First-principles data

When HfTiO4 (Cm) is calculated with mBJ, the calculated bandgap is 4.03 eV. Experiment gives HfTiO4 (orthorhombic, Pbcn) an optical gap of 3.42 eV (film, annealed, indirect allowed transition, XPS Hf:Ti 0.38:0.62, optical absorption). We ran HSE06@PBE on ordered Ge0.5Si2.5N4 (Pm) (ε_biax = -0.75% in the (001) plane) and found that its calculated bandgap is 5.51 eV. We ran DFT-LDA on CsCl-type TiFe and found that its calculated bandgap is 0.00 eV. In the lab, it shows a band gap of 0 eV (CsCl type, a metal, no gap). We ran GGA-PBE on alpha-diplatinum silicide (under an applied pressure of 10 GPa) and found that its calculated bandgap is 0.00 eV.